{"formula": "beta-gallium sesquioxide", "sg": "C2/m, monoclinic", "case": "titanium on the gallium site complexed with germanium on the gallium site, charge +1, spin 1/2, on the Ga site with 4 O at a mean 1.84 Å and the Ga site with 6 O at a mean 2.00 Å, about C1 symmetry, nucleus: Ga with 4 O at 1.83 to 1.87 Å, 3.45 Å from the atom with the most spin", "xc": "DD-PBE0 on HSE06 geometries", "quadrupole coupling eQVzz/h of ⁶⁹Ga [MHz]": 15.9, "net spin on the atom (in its Voronoi cell) [electrons]": 0.001}
{"formula": "gallium mononitride", "case": "cadmium on the gallium site complexed with aluminum on the gallium site, charge 0, spin 1/2, about Cs symmetry, nucleus: Ga with 4 N at 1.93 to 1.95 Å, 1.94 Å from the atom with the most spin, mean of 2 alike", "xc": "DD-PBE0 on HSE06 geometries", "quadrupole coupling eQVzz/h of ⁶⁹Ga [MHz]": 10.7, "net spin on the atom (in its Voronoi cell) [electrons]": -0.005}